First-principles data

GW (G0W0@r2SCAN) predicts that the point defect Vac(O) (q = 0) (site 3 of 5) in monoclinic Ba2VPO7 (Cm) (33-atom simulation cell) has a calculated widest gap near the Fermi level of 5.032 eV and a calculated gap between filled and empty levels of 5.032 eV.